First-principles data

adsorbate-free Ru(0001), Ru atom (in C10H9Ru; bonded to 8 C, and to 3 Ru of the surface) of reacted RuCp2 (split into C10H9Ru (on Ru) and H (on Ru)), adsorbed at a surface density of 0.99 × 10¹⁴ per cm² | PBEsol ΔSCF on r2SCAN+rVV10 geometries (remark: not checked against measurements; other products may be lower; less sure for a transition metal in a compound) | core-level Ru 3d5/2 binding-energy shift (relative to Ru bonded to 10 C in gaseous RuCp2, after adding the adsorbate-free surface's work function): -0.50 eV
RuAl (No. 221), unsupported 1.48-nm-thick nanosheet with (110) faces, made, number of atomic layers N = 7 | RPBE on rescaled r2SCAN geometries (remark: not checked against measurements) | E − E_bulk per atom at 0 K: 0.237 eV per atom | (E − E_bulk)/A at 0 K (A the nominal surface area): 2.06 J/m^2
MoSi2 (I4/mmm), free-standing 0.78 nm thick (001) film, 6 atomic layers, both faces Si-terminated and cut 1.29 Å above the next Mo layer, with 9.7 Cl atoms/nm² adsorbed in an ordered layer on the top face | PBEsol on rescaled r2SCAN geometries (remark: this method missed its lab check on elements' work functions) | mean work function φ (upper and lower surfaces): 4.80 eV
a-SiO_x with x = 1.75 (simulation cell: Si₄₀O₇₀), one Ar atom, at the transition state in the bottleneck of one simulation cell, within a ring of 7 Si and 7 O, centered 1.89 Å from the nearest atom of the unperturbed glass, shortest contact Ar···O 2.57 Å | r2SCAN+rVV10 (remark: the glass is a bond-switching model) | harmonic wavenumber ν̃ of the highest-frequency guest mode in a rigid glass matrix: 260 1/cm | rigid-host harmonic frequency ω of guest mode 2 (in descending order of frequency): 150 1/cm
an adlayer of atomic O on Al/Ni-terminated NiAl(110), 0.94 nm² cell | rev-vdW-DF2 (remark: not checked against measurements; the surface itself rearranges; at best metastable in rev-vdW-DF2; may be far too high, as forms that rebuild the surface were set aside) | ΔEf per adsorbate at 14.9 nm^-2 vs. O₂(g), mean: -3.27 eV
F_O in amorphous In-Ga-Zn-O (In:Ga:Zn = 1:3:6), EF at CBM, vs. ½F₂ and ½O₂, original O-site coordination: 1 Ga (1.82 Å) + 2 Zn (1.87, 1.94 Å) | DD-PBE0 (remark: a learned potential made the glass; not checked against measurements; one site in one model) | formation energy at charge +1: -0.04 eV | formation energy at charge -1: 0.41 eV
gaseous TaH2F2⁻, singlet, anion of: difluorodihydridotantalum | B2GP-PLYP-D3(BJ)//ωB97X-D3(BJ) (remark: a ground state's spin is unsure) | electronic energy difference (triplet minus singlet): 0.19 eV
wurtzite GaN (No. 186), interstitial P atom, lowest-energy state along the hop path | hybrid DFT (HSE06) (remark: not checked against measurements) | relaxation volume in charge state +3 with the Fermi level at the valence band maximum: 19.2 Å3 | relaxation volume at charge +3, Fermi level at the bottom of the conduction band: 37.5 Å3
polar orthorhombic (Pca21) ZrO2 with Ta on 12.5% of the cation sites and N on 6.25% of the anion sites, stress-free, one quasi-random Zr28Ta4O60N4 cell, lowest unconstrained path found for polarization reversal in 32 formula units | HSE06 on r2SCAN+rVV10 geometries (remark: not checked against measurements) | ferroelectric switching barrier: 40.4 meV per formula unit
gaseous Ta(NtBu)(NMe2)2, name: (tert-butylimido)bis(dimethylamido)tantalum | binary-encounter-Bethe (BEB) theory on Hartree-Fock orbitals with an ωB97M-V threshold (remark: not checked against measurements; Hartree-Fock's electronic state may differ from DFT's) | total electron impact ionisation cross-section at 8 eV: 0.324 Å² | total electron impact ionisation cross-section at 10 eV: 1.00 Å² | total electron impact ionisation cross-section at 12 eV: 2.38 Å² | total electron impact ionisation cross-section at 15 eV: 5.23 Å² | total electron impact ionisation cross-section at 20 eV: 12.2 Å² | total electron impact ionisation cross-section at 30 eV: 22.5 Å²
rutile TiO₂ codoped with 1 Ta_Ti and 1 N_O per 16 f.u., lowest-energy config. found, stress = 0, SG Cm | DD-PBE0 on r2SCAN+rVV10 geometries (remark: not checked against measurements) | theoretical energy gap: 2.8 eV
interstitial Ag in amorphous Ru₈₀P₂₀, starting positions at the largest voids, after relaxation, mean over sites | DFT (r2SCAN) (remark: a learned potential made the glass) | QB(Ag) at the TS of the lowest-Ea hop: 0.00 e | volume assigned to silver by Bader partitioning at the transition state of the lowest-activation-energy hop: 15.0 Å3 | local moment on the Ag atom at the top of the lowest migration barrier: 0.0 μ_B | closest-atom distance from Ag at the transition state of the lowest-barrier diffusion hop: 2.46 Å
monoclinic HfO2 (P21/c), vacancy of Hf next to a vacancy of O, charge -1, spin 1/2, on the O site with 3 Hf at a mean 2.08 Å, about C1 symmetry, nucleus: O with 3 Hf at 2.05 to 2.15 Å, 2.59 Å from the atom with the most spin | hybrid DFT (HSE06) (remark: this charge is never the stable one) | ¹⁷O isotropic hyperfine coupling constant: -11.7 MHz | ¹⁷O dipolar hyperfine coupling T (A∥ = a_iso + 2T): -7.56 MHz | CQ(¹⁷O): 1.16 MHz | η_EFG: 0.54 | Voronoi atomic spin population ρ: 0.041 electrons | s-projected spin magnetization within the atom's PAW sphere: 0.002 electrons
H interstitial in amorphous Ga-Zn-O (Ga:Zn = 1:1), averaged over sites | DFT (r2SCAN) (remark: a learned potential made the glass; not checked against measurements; the RPA puts such levels lower in energy; some of its traps are shallow in r2SCAN, and may ionise in a larger cell) | (+/-) charge transition level below the CBM: -0.45 eV | E_CBM − ε(+1/-1), with any energy-lowering hop made in each charge state: -0.45 eV
Si0.5Ge0.5(100), with OH on each dimer's Si and H on its Ge, on alternate sides of the row, surface Si atom (bonded to O and 2 Ge, and to O of the adsorbate; 1.2 Å below the adsorbate-free surface's top heavy atom) beside reacted O3 (split into 3 × O (on Si)), coverage 0.82 per nm² | PBEsol ΔSCF on r2SCAN+rVV10 geometries (remark: one random arrangement of the alloy; other products may be lower) | EB(Si 2p3/2) (adsorbate-free surface E_vac = 0, calibrated to one experimental line): 105.28 eV | Si 2p3/2 binding energy shift relative to the substrate peak: 1.52 eV
amorphous multicomponent oxide with In, Ga and Zn cations in a mole ratio of 4:2:3, In atom (bonded to 5 O; 3.88 Å from the defect) at an O vacancy holding one H (charge -1; as H on metal; the missing O was bonded to 1 In, 1 Ga and 1 Zn; nearest metals Ga at 1.4 Å, In at 1.8 Å, Zn at 2.2 Å, In at 3.2 Å and Zn at 3.3 Å) | DFT (r2SCAN) (remark: not checked against measurements; a learned potential made the glass; it may ionize in a larger cell; metals trap two of the electrons, and in HSE06 such forms are almost never as stable as charge +1; without the cell's charged background, about 0.2 eV higher per unit of positive charge; with the core hole its sign may differ) | initial-state In 1s core-level binding energy shift relative to the In average in the defect-free film: 0.17 eV | defect-induced initial-state shift in the In 1s binding energy of the same atom: -0.01 eV
gas-phase reaction Ru(dmbd)(CO)3 → Ru(dmbd)(CO)2 + CO, dmbd: 2,3-dimethylbutadiene | r2SCAN-D4//PBE0-D3(BJ) (remark: this method missed its lab check) | bond dissociation energy at 298 K (as an enthalpy): 186.3 kJ/mol
amorphous In-Ga-Zn oxide (In:Ga:Zn = 5:1:6), Zn atom (neighbours O at 1.91, 1.98, 1.98 and 2.34 Å; nearest metal Zn at 3.05 Å), defect-free, quenched sample 2 | DFT (r2SCAN) (remark: not checked against measurements; a learned potential made the glass) | initial-state Zn 1s core-level binding energy shift relative to the Zn average in the defect-free film: 0.32 eV
regular O atom near the interface of amorphous Al2O3 on ZnO(11-20), 1.3 Å into the amorphous Al2O3 from interface 2, total charge +1, reaction: O-H → H on another O, sought towards the channel's middle | HISS (remark: one path at one site in one model; not checked against measurements) | reverse energy barrier: 0.56 eV
the gas-phase dissociation SnMe3(NCO)⁺ → SnMe2(NCO)⁺ + CH3 | ωB97M-V//ωB97X-D3(BJ) (remark: not checked against measurements) | E_diss at 0 K: 0.73 eV
Al (No. 225), (11 1̄ 1) surface plane, off-cut from (100), not reconstructed | RPBE on rescaled PBEsol geometries (remark: not checked against measurements) | work function: 4.2 eV
bare C54-TiSi2(001), C atom (in C6H7; bonded to 3 H and C) of reacted Pt(MeCp)Me3 (split into C3H9Pt (on Si and Ti) and C6H7 (on Ti)), coverage 0.64 per nm² | r2SCAN+rVV10 (remark: the thin slab distorts; the surface is metastable, as it has a lower form; other products may be lower) | length of the C–H bond: 1.09 Å | interatomic distance between bonded C atoms: 1.49 Å | height relative to the topmost heavy atom of the surface before adsorption: 3.1 Å
oxygen interstitial in a-InGaZnO₄, at a site where it rests at charge 0 as a peroxide ion, with O bonded to Ga at 2.00 Å, Zn at 2.28 Å, and O bonded to Ga at 1.93 Å, Zn at 2.14 Å, In at 2.43 Å, Fermi level at the conduction band minimum, against ½O2 | DFT (r2SCAN) (remark: a learned potential made the glass; not checked against measurements, and a related check on crystals missed; a single hole may be bound too weakly; one site in one model; a lower form of another sort isn't counted) | formation energy at charge -1: 0.42 eV
CCHCH₂CH(O)CHC(ads) → CCHCH(O)CH₂CC(ads) + H(ads) on the W(110) surface | harmonic transition-state theory on rev-vdW-DF2 (remark: this method missed its lab check on barriers) | log10(k1/s⁻¹), forward step, T = 200 °C: 8.7 | log10(k1/s⁻¹), forward step, T = 300 °C: 9.5 | log10(k1/s⁻¹), forward step, T = 400 °C: 10.0 | log10 kb (s⁻¹ per site, unit coverages) at 300 °C: 0.3
gas-phase dissociation SiF3(Me-amd)⁺ → SiF3 + Me-amd⁺ (rearranged), Me-amd: N,N'-dimethylacetamidinato | ωB97M-V//ωB97X-D3(BJ) (remark: not checked against measurements) | E_diss at 0 K: 4.47 eV
hydroxylated α-Al₂O₃(0001) slab bearing 15.3 bridging OH per square nanometer of surface, band of the bend of OH bonded to two Al (the 3rd highest in wavenumber of 3 such; 2 modes per cell) at the reacting site before the step O-H* + MoF6 → O-MoF5* + HF, A_cell = 1.4 nm² | r2SCAN+rVV10 (remark: such values missed their lab check in r2SCAN+rVV10; less sure, as it couples to atoms that were held) | ω_harm (intensity-weighted mean): 763 1/cm | vibrational wavenumber in the harmonic approximation with hydrogen exchanged for deuterium: 610 1/cm
single Ni atom on suspended pristine graphene, 6% biaxial tension applied | rev-vdW-DF2 on r2SCAN+rVV10 geometries (remark: not checked against measurements) | barrier to cross the sheet from its landing position: 3.13 eV
Co (Fm-3m), F migration by the interstitial mechanism, ferromagnetic, under 1 bar each of HF and H2, as if the solution stayed dilute and no compound formed | r2SCAN + harmonic transition-state theory on rescaled RPBE geometries and vibrations (remark: not checked against measurements; this functional tends to overestimate metals' moments) | log₁₀ of the permeability Φ (atoms m⁻¹ s⁻¹) at 100 °C: -42.5 | log₁₀ of the permeability Φ (atoms m⁻¹ s⁻¹) at 400 °C: -15.6 | log₁₀ of the permeability Φ (atoms m⁻¹ s⁻¹) at 800 °C: -3.0
the gas-phase dissociative ionization e⁻ + SiOClBr → SiClBr⁺ + O + 2 e⁻ | r2SCAN-D4//ωB97X-D3(BJ) (remark: not checked against measurements) | thermodynamic threshold energy at 0 K: 14.77 eV
aqueous-phase germanium–silicon bond oxidation of Ge(OSiH₃)(SiH₃)₂-SiH₃ (a model cluster for SiGe covered by its native oxide) with peracetic acid as the oxidizer, etchant conc. 1 M, 3 added explicit waters, alternate to the lowest path located, single-step oxidation mechanism | ωB97M-V/C-PCM//B3LYP-D4 (remark: this method missed its lab check; ωB97M-V's barriers for Ge and SiGe are far above those from measured etch rates) | largest free energy barrier at 25 °C measured from the reactants or any preceding minimum: 112.9 kJ/mol
gaseous [In(nPr)3]2 | PBE0-D3(BJ) | shortest In-C distance, centre to ligand: 2.180 Å | longest indium-carbon distance from centre to ligand: 2.238 Å | intrinsic atomic orbital charge on the central In: 0.84 e | central-atom In charge from Bader charge analysis: 1.20 e | distance between the two central atoms: 3.186 Å
Si–Ge bond cleavage in SiH(GeH₃)(SiH₃)-GeH₃ (a cluster model of SiGe) by F⁻ in aqueous solution, 3 additional explicit water molecules, 1 M etchant, associative mechanism | r2SCAN-D4/SMD//B3LYP-D4 (remark: this method missed its lab check; the change with temperature is unreliable; ωB97M-V's barriers for Ge and SiGe are far above those from measured etch rates) | per-bond log10 TST rate (rate in s⁻¹) for 1 M etchant at T = 80 °C: -2.1